First-principles data

wurtzite AlN in P63mc, Fe on Al's site by r2SCAN => shortest Fe–N separation, defect charge -1 2.02 angstrom, Fe dopant offset from the lattice site at q = -1 0.01 angstrom
Al7ScN8 in Cm, No. 8, Fe-on-Al substitution, atomically ordered alloy, substitution at the 2a Wyckoff site, 4 neighbouring N atoms, average site–N distance 1.91 Å by HSE06 => shortest Fe–N separation, defect charge +2 1.80 angstrom, Fe dopant offset from the lattice site at q = +2 0.04 angstrom, shortest Fe–N separation, defect charge +1 1.84 angstrom, Fe dopant offset from the lattice site at q = +1 0.02 angstrom, shortest Fe–N separation, defect charge 0 1.93 angstrom, Fe dopant offset from the lattice site at q = 0 0.01 angstrom
Al7InN8 in Cm, No. 8, Fe-on-Al substitution, atomically ordered alloy, substitution at the 2a Wyckoff site, 4 neighbouring N atoms, average site–N distance 1.91 Å by HSE06 => shortest Fe–N separation, defect charge +1 1.89 angstrom, Fe dopant offset from the lattice site at q = +1 0.01 angstrom, shortest Fe–N separation, defect charge 0 1.95 angstrom, Fe dopant offset from the lattice site at q = 0 0.01 angstrom, shortest Fe–N separation, defect charge -1 2.04 angstrom, Fe dopant offset from the lattice site at q = -1 0.02 angstrom